DFT results

With r²SCAN+rVV10, we obtain for TiZr₃F₈ (R3m) (remark: doubtful: it includes the strain energy of another functional's geometry) a mixing energy relative to TiF₂ and ZrF₂ in the R3m structure of 12.80 meV atom⁻¹.